Simulation summary

crystal  system  functional  remark  ionization energy [eV]
In3GaSe3S  sheet  revTPSS  doubtful  6.03